Computed values

With WC, we obtain for TiFe4In in F-43m (+0.8% biaxial strain in the (111) plane) (remark: doubtful) a net magnetic moment μ of 1.05 μB/atom.
With HSE, we obtain for BaPbMnZn2As2O2 in I4mm (remark: doubtful: the k-mesh, or the interpolation on it, may be too coarse) a net magnetic moment μ of 0.56 μB/atom.